FSG dielectric (SiOF) with [F] = 7 at.% (Si36F8O68), reaction Si-O + HCl → Si-Cl + H-O of one molecule with one Si-O bond, at one 1.62 Å bond picked for a low product, with the attacked Si bonded to 1 F and 3 O, and the leaving O to 2 Si at an angle of 135° to the bond by r2SCAN on r2SCAN+rVV10 geometries (remark: not checked against measurements; the glass is a bond-switching model) → ΔE(free molecule + empty glass → pre-reaction complex) -0.16 eV
unsupported 8-cation-layer (011) slab cleaved from ferroelectric o-ZrO2 (Pca21), polar axis c, with 1 × (O²⁻ added on the positive face and O²⁻ taken off on the negative face) per 38 Å² cell by r2SCAN on r2SCAN+rVV10 geometries (remark: not checked against measurements; includes the effect of the field from its faces' net charge; it may have no barrier to the lower form; only metastable) → slab energy in excess of the bulk crystal divided by the total area of both surfaces 1.699 J/m2, energy measured from that of the bulk P21/c monoclinic structure 551.6 meV per cation
Cu2O(100) with 5.6 bridging OH/nm² (model of native copper oxide), reaction CoCp2 → Co(C5H5)* + C5H5* (CoCp2 = bis(cyclopentadienyl)cobalt), 1.43 nm² supercell by r2SCAN+rVV10 → length of the Co-O bond created by the reaction, measured in the product 1.94 Å, length of the C-Cu bond created by the reaction, measured in the product 2.05 Å
Si(100)-(2×1) with two H per dimer, one on each dimer atom, reaction Ru(chd)(CO)3 → Ru(chd)(CO)2* + CO (Ru(chd)(CO)3 = tricarbonyl(1,3-cyclohexadiene)ruthenium), supercell area 1.18 nm², p_gas = 10 Pa by transition-state theory on rev-vdW-DF2//r2SCAN+rVV10 (remark: not checked against measurements) → base-10 logarithm of the product desorption rate constant in s⁻¹ at 250 °C 13.0
Si dangling bond (Si_3≡Si•) with added F near the Al2O3/Si(001) interface, 0.9 Å beneath the top (001) surface of Si in contact with Al2O3, interface 1 by HISS (remark: one site in one model; the site was built around H, so may be tight; a lower structure may be missing; the passivant also bonds to other atoms; not checked against measurements) → passivation energy relative to F2 molecules (negative if exothermic) with the Fermi level at Si midgap -4.76 eV, energy of passivation by HF with elimination of 1/2 H2 (EF midway between the Si VBM and CBM, negative if exothermic) -1.72 eV
gas-phase dissociative electron attachment e⁻ + GeMeI2 → GeMeI⁻ + I by CCSD(T)//ωB97X-D3(BJ) (remark: not checked against measurements) → 0 K thermochemical threshold energy 0.10 eV
2-atom Ti nanocluster on ML h-BN, lowest-energy isomer identified, without surface reaction by DFT-PBEsol (remark: the same calculation in r2SCAN+rVV10 missed its lab check) → energy gain per atom on clustering of isolated adatoms (positive if clustering is favourable) 1.22 eV, dissociation energy for loss of one atom as an isolated adatom 2.43 eV, E_f/atom, referenced to the bulk metal 3.48 eV, Eb = (E_slab + n E_atom − E_cluster/slab)/n 2.34 eV
Ta(110) (clean surface), ordered monolayer of the phosphonic acid C6H7O3P (R-PO(OH)2 → RPO3H* + ½ H2, R = phenyl), surface density 4.35 molecules per nm², 2 in each cell by optB88-vdW on rev-vdW-DF2 geometries (remark: this kind of calculation missed its lab check; such changes were mostly too negative; noisy by about 0.05 eV) → change in work function after coating (Δφ) -2.75 eV